{"compound": "hexagonal NbAg2", "space_group": "P6/mmm, #191", "method": "r²SCAN", "lattice constant a [Å]": 4.689, "lattice constant c [Å]": 2.700, "density [g/cm³]": 9.972, "mean distance to the nearest neighbour [Å]": 2.700, "mean distance from Nb to its 14 nearest neighbours [Å]": 2.978}
{"compound": "cotunnite HfO2", "space_group": "Pnma, #62", "system": "silver on the hafnium site, x_Ag = 12.5%", "method": "GGA-PBEsol", "net spin moment of the cell [μB]": 1, "largest spin moment on one atom [μB]": 0.251}
{"compound": "monoclinic RbTiSe2", "space_group": "C2/c, #15", "method": "GGA-PBEsol", "remark": "doubtful: the gap is so narrow that the bands may be inverted", "hole mass (harmonic mean over directions) [m_e]": 2.889}
{"compound": "tetragonal ordered W0.4Mo0.6", "space_group": "I4/mmm, #139", "method": "PET-OMat-S (machine-learned potential)", "volume [Å³/atom]": 15.9}
{"compound": "trigonal PtPdTe3Se", "space_group": "P3m1, #156", "system": "nanosheet, 1-layer slab", "method": "HSE06+D3(BJ)", "remark": "doubtful: it includes the strain energy of another functional's geometry", "energy of formation [eV/atom]": -0.24}
{"compound": "monoclinic Ba2Pt2In", "space_group": "C2/c, #15", "system": "(010) surface, 12.4 Å thick film", "method": "GGA-PBEsol", "work function [eV]": 2.75}
{"compound": "Hf2Co4Ga3", "space_group": "C2/m", "system": "(110) surface, 11.1 Å film", "method": "WC", "net moment [μB/atom]": 0.17}
{"compound": "monoclinic ScAuOSe", "space_group": "P21, #4", "system": "neutral scandium-site vacancy (site 2 of 2), vs. pure elements, 32 atoms/cell", "method": "r2SCAN+D3(BJ)-ATM", "remark": "doubtful: it includes the strain energy of another functional's geometry", "defect formation energy [eV]": 7.18}